First-principles data

compound & symmetry & method & remark & magnetic moment [μB/atom] & measured \\
\hline
Zn$_{8}$SbO$_{5}$(BO$_{3}$)$_{2}$(OH)$_{3}$ & C2, No. 5 & r2SCANh & - & 0.0 & - \\
Hg$_{24}$Cd$_{7}$MoSe$_{32}$ & Cm, No. 8 & r2SCAN+rVV10 & - & 0.0 & - \\
Nd$_{5}$Se$_{2}$S$_{2}$ & R$\bar{3}$m, No. 166 & r²SCAN & 4f moments left out; the magnetic order is undecided & 0.0 & - \\
YAgS$_{2}$ & R3m, No. 160 & HSE06 & - & 0.0 & - \\
Cu2BeSnTe4 & I-4 & HSE06 & - & 0.0 & - \\
La$_{2}$Si$_{3}$O$_{9}$ & P6$_{3}$/m, No. 176 & HSE06 & - & 0.0 & - \\
NaInTe2 & I4/mcm & r2SCANh & - & 0.0 & - \\
NaSrFeF$_{6}$ & P2$_{1}$2$_{1}$2$_{1}$, No. 19 & r2SCAN+U & the magnetic order is undecided & 0.6 & - \\
Cd2GeSe4 & I-42m & HSE06 & - & 0.0 & - \\
MgZrAg & P4/nmm & r²SCAN & - & 0.0 & - \\
ScNi$_{6}$Zn$_{6}$ & Immm, No. 71 & r²SCAN & - & 0.0 & - \\
hexagonal TbPdAl & - & r²SCAN & 4f moments left out & 0.0 & - \\
CuZnF$_{5}$ & P2$_{1}$/c, No. 14 & r²SCAN & - & 0.0 & - \\
Au$_{2}$AsP$_{2}$ & C2/m, No. 12 & r²SCAN & - & 0.0 & - \\
Rb2HfW3O12 & R-3m & r²SCAN & - & 0.0 & - \\
Cu2Ga3Tb & P6/mmm & r²SCAN & 4f moments left out & 0.0 & - \\
LiFeTiO4 & Imma & r2SCANh & - & 0.0 & LiFeTiO4 (spinel, Fd-3m): saturation moment per atom 0.011 μB (not the sample quenched from 1000 C) \\
TaFePt$_{2}$ & I4/mmm, No. 139 & r²SCAN & - & 0.7 & - \\
Ca7Ni12TiO32 & Cm & r2SCAN+U & the magnetic order is undecided & 0.0 & - \\
NaGe2N3 & Cmc21 & HSE06+D3 & - & 0.0 & - \\
BaMgNi2 & Pmma & r²SCAN & the magnetic order is undecided & 0.1 & - \\
TiTaSnC & P6$_{3}$mc, No. 186 & r²SCAN & - & 0.0 & - \\
Hg$_{12}$Cd$_{11}$CrO$_{24}$ & C2/m, No. 12 & r2SCANh & the magnetic order is undecided & 0.1 & - \\
SrNi2Cd & Pmma & PBEsol & - & 0.0 & - \\
Ba$_{11}$Bi$_{9}$O$_{30}$ & P$\bar{1}$, No. 2 & r²SCAN & - & 0.0 & - \\
wurtzite-stannite Cu$_{2}$HgGeS$_{4}$ & Pmn2$_{1}$, No. 31 & r2SCANh & - & 0.0 & - \\
Ca$_{2}$P$_{2}$Se$_{6}$ & P2$_{1}$/c, No. 14 & r2SCAN+rVV10 & - & 0.0 & - \\
Ag$_{16}$PtSn$_{7}$Te$_{16}$Se$_{8}$ & Pm, No. 6 & r2SCAN+rVV10 & - & 0.0 & - \\
Ti$_{3}$Zn$_{2}$Ga & Cmmm, No. 65 & PBEsol & - & 0.0 & - \\
BiGaSe$_{3}$ & Ama2, No. 40 & r2SCAN+D4 & - & 0.0 & - \\
SrAu$_{5}$Hg & I$\bar{4}$m2, No. 119 & r²SCAN & - & 0.0 & - \\
B20 RuGe & - & r2SCANh & - & 0.0 & - \\